Simulation summary

crystal; symmetry; case; functional; remark; result
monoclinic hafnium oxide; P21/c, monoclinic; point defect Mn_i; HSE; "a lower state may be missing; this method missed its lab check on levels"; free-to-bound emission linewidth at room temperature (electron capture in charge state +3) 0.67 eV
gaseous MoO(acac)2(NH2)(OH); -; acac: acetylacetonate; ωB97X-D3(BJ); -; molecular dipole moment 5.67 D
amorphous InGaZnO4 with one O atom replaced by N; -; O site, defect-free cell: d(O–Ga) = 1.90 Å, d(O–Zn) = 2.13 Å, d(O–In) = 2.18, 2.25 Å; HISS; "a learned potential made the glass; not checked against measurements, and a related check on crystals missed; a single hole may be bound too weakly; one site in one model"; defect correlation energy U_eff 0.25 eV
Cu2O(100) with 5.6×10¹⁴ cm⁻² bridging OH (copper native oxide model); -; "H2O adsorbed on a full inhibitor layer of bis(dimethylamino)dimethylsilane (bound by SiMe2(NMe2)2 + H* → SiC4H12N* + C2H7N; 1.4 per nm²), lateral cell area: 1.43 nm²"; transition-state theory on optB88-vdW//r2SCAN+rVV10; r2SCAN+rVV10 missed its lab check on layers' densities and losses; "Arrhenius Ea for molecular desorption at 250 °C 0.48 eV; log10(k_des/s⁻¹) for molecular desorption at 150 °C 10.4; log10(k_des/s⁻¹) for molecular desorption at 250 °C 11.5; log10(k_des/s⁻¹) for molecular desorption at 350 °C 12.2; log10(k_des/s⁻¹) for molecular desorption at 450 °C 12.7"
amorphous InGaZnO4 capped with amorphous SiO2 (model no. 2); -; "Zn atom (bonded to 3 O at 1.94 to 2.08 Å and 1 N at 2.07 Å; bonded to the added N; 1.4 Å into the amorphous InGaZnO4 from the interface) at N on O's site with added H (charge +4; spin moment 2 μB; 2.6 Å into the amorphous InGaZnO4 from the interface) in a stack"; HSE06 ΔSCF; "atoms' shifts narrowly missed their lab check; one small model of the interface; the mean of any spin-split line; includes a wider rearrangement of the stack"; Zn 2p core-level shift relative to the same atom in the defect-free structure 1.47 eV
gas-phase reaction MoCpEt(CO)3 → MoCpH(CO)3 + C2H4; -; -; ωB97M(2)//PBE0-D3(BJ); not checked against measurements; reaction enthalpy ΔHr at T = 298 K 54.7 kJ mol⁻¹
MoOBr(ads) → MoO(ads) + Br(ads) on the Mo(111) surface; -; -; r2SCAN+rVV10//rev-vdW-DF2; the same calculation in rev-vdW-DF2 missed its lab check; activation energy from the adsorbed reactant 0.38 eV
a C dangling bond (backed by three Si) near the interface of SiO2 on the polar faces of 4H-SiC; -; 0.8 Å into the 4H-SiC from interface 2, the C face, (000-1), of 4H-SiC against SiO2, total charge 0, reaction: C• + H2 → C-H + H; RPBE + transition-state theory with a kT/h prefactor; "one path at one site in one model; the same calculation in HSE06 missed its lab check"; "log10 of the ZPE-corrected forward rate constant in s⁻¹ at 125 °C 3.5; log10 of the ZPE-corrected forward rate constant in s⁻¹ at 400 °C 7.6; log10 of the reverse-reaction rate per second with zero-point vibrational energy correction, 125 °C 7.6; log10 of the reverse-reaction rate per second with zero-point vibrational energy correction, 400 °C 10.0"